Computed values

Formula; System; Method; Remark; Forward activation barrier from the adsorbed reactant [eV]
reaction Ru(PhEt)(chd)* → Ru(chd)* + PhEt* on Ru(0001) precovered with 0.6 PhEt per nm²; 1.59 nm² cell, PhEt: ethylbenzene, chd: 1,3-cyclohexadiene; rev-vdW-DF2; "this method missed its lab check on clean surfaces' barriers; DFT didn't follow the whole path"; 1.04
the reaction Mo(C6H6)2* → Mo(C6H6)* + C6H6* on Mo(110) precovered with 4.6 H per nm²; 1.75 nm² cell; rev-vdW-DF2; "this method missed its lab check on clean surfaces' barriers; a lower path, on which other bonds change too, may exist; the path may rise further; only an estimate, as no saddle converged"; 1.17